DFT results

With harmonic transition-state theory on rev-vdW-DF2, we obtain for the reaction CHCHC(O)CCHC* + O* → CCHC(O)CCHC* + OH* on the Mo(110) surface (remark: this method missed its lab check on barriers) a log10 of the site-normalized forward rate constant in s⁻¹ at unit coverages, 200 °C of -2.2, a log10 of the site-normalized forward rate constant in s⁻¹ at unit coverages, 300 °C of 0.5, a log10 of the site-normalized forward rate constant in s⁻¹ at unit coverages, 400 °C of 2.4 and a log10 of the reverse rate constant in s⁻¹ at 300 °C, per site at unit coverages of 8.7. Calculations on the reaction CNH* → CN* + H* on Si-terminated C54-TiSi2(111) with harmonic transition-state theory on r2SCAN+rVV10//rev-vdW-DF2 (remark: the same calculation in rev-vdW-DF2 missed its lab check on barriers; the surface itself rearranges) yield a log10 of the forward rate constant in s⁻¹ at 200 °C of 3.8, a log10 of the forward rate constant in s⁻¹ at 300 °C of 5.5, a log10 of the forward rate constant in s⁻¹ at 400 °C of 6.7 and a log10 of the reverse rate constant in s⁻¹ at 300 °C, per site at unit coverages of 4.7. Calculations on the loss of one H atom from adsorbed CH$_3$N(C)CHCH$_2$ to the Al/Co-terminated CoAl(110) surface, leaving CH$_3$N(C)CHCH* and H* with harmonic transition-state theory on rev-vdW-DF2 (remark: this method missed its lab check on barriers; the program warned about an electronic state) yield a log10 of the forward rate constant in s⁻¹ at 200 °C of 8.5, a log10 of the forward rate constant in s⁻¹ at 300 °C of 9.2, a log10 of the forward rate constant in s⁻¹ at 400 °C of 9.7 and a log10 of the reverse rate constant in s⁻¹ at 300 °C, per site at unit coverages of 0.3. Calculations on CF$_2$CCHC(CF$_2$)OH* → CF$_2$CCHC(CF$_2$)O* + H* on the Al-terminated θ-CuAl$_2$(001) surface with harmonic transition-state theory on r2SCAN+rVV10//rev-vdW-DF2 (remark: the same calculation in rev-vdW-DF2 missed its lab check on barriers) yield a log10 of the forward rate constant in s⁻¹ at 200 °C of 5.9, a log10 of the forward rate constant in s⁻¹ at 300 °C of 7.2, a log10 of the forward rate constant in s⁻¹ at 400 °C of 8.1, a log10 of the reverse rate constant in s⁻¹ at 300 °C, per site at unit coverages of -0.1 and a log10 of the probability of reaction per surface impingement from the gas at 300 °C of 0.0. With harmonic transition-state theory on r2SCAN+rVV10//rev-vdW-DF2, we obtain for the reaction Ti(N(CH3)2)Cl2* → Ti(N(CH3)2)Cl* + Cl* on Al-terminated Al3Ti(110) (remark: the same calculation in rev-vdW-DF2 missed its lab check on barriers; may include the slab's own magnetism) a log10 of the forward rate constant in s⁻¹ at 200 °C of 9.4, a log10 of the forward rate constant in s⁻¹ at 300 °C of 9.9 and a log10 of the forward rate constant in s⁻¹ at 400 °C of 10.3. With harmonic transition-state theory on RPBE//rev-vdW-DF2, we obtain for NH$_2$N* → NHN* + H* on Ru(10$\bar{1}$1) a log10 of the forward rate constant in s⁻¹ at 200 °C of 3.9, a log10 of the forward rate constant in s⁻¹ at 300 °C of 5.3, a log10 of the forward rate constant in s⁻¹ at 400 °C of 6.3 and a log10 of the reverse rate constant in s⁻¹ at 300 °C, per site at unit coverages of 0.7. Calculations on Mo(NH)(PF$_3$)* → MoN(PF$_3$)* + H* on the Mo/N-terminated β-Mo$_2$N(001) surface with harmonic transition-state theory on rev-vdW-DF2 (remark: this method missed its lab check on barriers; the barrier may be far too high, as the path may not begin at the reactant's lowest pose) yield a log10 of the forward rate constant in s⁻¹ at 200 °C of 0.1, a log10 of the forward rate constant in s⁻¹ at 300 °C of 2.5, a log10 of the forward rate constant in s⁻¹ at 400 °C of 4.2 and a log10 of the reverse rate constant in s⁻¹ at 300 °C, per site at unit coverages of 2.6. Calculations on SiF$_2$CH$_3$(ads) → CH$_3$(ads) + SiF$_2$(ads) on W(110) with harmonic transition-state theory on r2SCAN+rVV10//rev-vdW-DF2 (remark: the same calculation in rev-vdW-DF2 missed its lab check on barriers) yield a log10 of the forward rate constant in s⁻¹ at 200 °C of 6.6, a log10 of the forward rate constant in s⁻¹ at 300 °C of 7.6, a log10 of the forward rate constant in s⁻¹ at 400 °C of 8.3 and a log10 of the reverse rate constant in s⁻¹ at 300 °C, per site at unit coverages of 4.4.